PBEsol predicts that a 5-atom Co cluster on bare MgO(100) (lowest form found, unreacted with the surface) (remark: the same calculation in r2SCAN+rVV10 missed its lab check) has a per-atom dissociation energy of the supported cluster into isolated adatoms of 1.90 eV, an E_detach (one atom to an isolated adatom) of 2.27 eV, an energy per atom relative to the bulk metal of 2.36 eV, an average binding energy per atom of the supported cluster, free-atom reference (positive = bound) of 3.46 eV and an energy to split into supported clusters of 3 and 2 atoms of 2.68 eV.
HSE06 predicts that fluorine at the oxygen position in monoclinic hafnium oxide (O sublattice position coordinated by 3 Hf atoms, mean separation 2.08 Å, total spin magnetization 0 μB (charge state +1), 1 μB (charge state 0)) (remark: the host also self-traps holes; such values missed their lab check) has a full width at half maximum of the emission band at 0 K for hole capture at charge 0 of 0.54 eV.
HSE06-D3(BJ)//r2SCAN+rVV10 predicts that RuO4 adsorbed on a full inhibitor layer of methanesulfonic acid (bound by MeSO3H + OH* → CH3SO3* + H2O; 3.4 per nm²) on a-SiO₂ slab with 4.1 surface OH per nm² (in-plane cell area 1.45 nm²) (remark: not checked against measurements; one patch of a glass that a learned potential made; the slab has a lower form) has a molecular adsorption energy (negative if bound) of -0.57 eV.
r2SCAN gives C on N's site next to C on Si's site in beta-Si3N4 (P63/m) (charge +1, C1 symmetry, local vibrational mode: the 2nd highest of 4, in a phonon gap) (remark: its lab check passed, but had no case like this; the structure may be metastable in r2SCAN) a harmonic vibrational frequency shift on substituting ¹³C for both ¹²C atoms of the defect of -7.3 cm-1.